compound, case, method, remark, E_elec(S = 1/2) − E_elec(S = 3/2) [eV]
gaseous Rh(O2CH)⁻, "quartet, anion of: (formato)rhodium", r2SCAN-D4//ωB97X-D3(BJ), "the doublet is spin-contaminated, so the true gap may differ much; a ground state's spin is unsure", 0.10